Calculated properties

1. reaction cyclo[CCCHCHCH]* → CHCHCHCC* on Al-terminated RuAl(100) precovered with 5.6 Cl per nm², 1.07 nm² cell: optB88-vdW//rev-vdW-DF2 (remark: the same calculation in rev-vdW-DF2 missed its lab check on clean surfaces' barriers; the surface itself rearranges; the search may have missed a lower arrangement of the layer) reverse activation barrier from the adsorbed product 0.76 eV